DFT results

1. Rh2RuTe6 (space group Cm): r²SCAN+rVV10 magnetic moment 0.0 μB/atom
2. Mg₃Mn₂Ge₂Te₇(112̄0) slab (space group P3m1): r2SCAN surface energy 0.3 J/m2